Calculated properties

Compound & Space group & System & Functional & Remark & Result \\
\hline
ordered Zr$_{0.125}$Ti$_{0.875}$Se & Cm & - & PET-MAD-S 1.6 (machine-learned potential) & - & shear modulus (Hill average) 61.55 GPa; Young's modulus (Hill average) 152.3 GPa; highest zone-centre vibration of the computed cell 298.6 cm⁻¹; Poisson's ratio (Hill average) 0.238; longitudinal speed of sound in a polycrystal 5.408 km/s; transverse speed of sound in a polycrystal 3.173 km/s \\
Co$_4$Sn$_6$Y (001) surface & I$\bar{4}$2m & film 13.9 angstroms in thickness & r²SCAN & - & surface energy 1.0 J/m2 \\
AgAs$_2$PdSr (100) surface & P4/nmm & film 6.6 angstroms in thickness & vdW-DF & - & density of states within about 0.2 eV of the Fermi level 0.710 states/eV per atom \\
IrPtZr$_4$ (101) surface & P4/mcc & film 8.4 angstroms in thickness & r²SCAN & - & mean distance to the nearest neighbour 2.678 Å; distance between the film's outermost nuclei 7.000 Å; shortest distance between two atoms 2.600 Å \\
Bi$_2$Sb$_4$SeTe$_8$ & Cm & freestanding sheet, N = 2 layers & rev-vdW-DF2 & - & hole mass (harmonic mean over directions) 0.225 m_e \\
SrPd2Sb2 & P4/nmm & (100) surface, 13.9 Å film & LDA & - & work function 4.3 eV \\
CrFe$_4$Ir & F$\bar{4}$3m & Pt at the Ir position ($\mathrm{Pt_{Ir}}$), on 1 of 4 sublattice sites & SCAN+rVV10 & doubtful: it includes the strain energy of another functional's geometry & substitution energy -0.6 eV \\
CoFeSb$_2$Ti$_2$ & R3m & neutral missing Sb atom ($\mathrm{v_{Sb}}$) (next to 1 Co and 3 Fe), 24-atom host supercell, chemical potentials taken from the elemental phases & r²SCAN & doubtful & formation energy 4.9 eV \\
NaNb$_2$O$_7$Sc & C2 & - & HSE06 & - & calculated band gap 5.5 eV \\
Hg5S2Te3 & I-4m2 & (100) surface, 8.9 Å film & rMS-RPBEl & doubtful: the cells may differ in a second way, such as a distortion that only some of them made, so their differences needn't come from the stated change & electron affinity 4.4 eV \\
Al$_2$Mo (001) surface & Cmcm & film 5.5 angstroms in thickness & SCAN+rVV10 & - & density of states within about 0.2 eV of the Fermi level 0.825 states/eV per atom \\
AuCu$_4$Zr & F$\bar{4}$3m & neutral missing Cu atom ($\mathrm{v_{Cu}}$), 24-atom host supercell & r²SCAN & - & density of states within about 0.4 eV of the Fermi level 0.415 states/eV per atom \\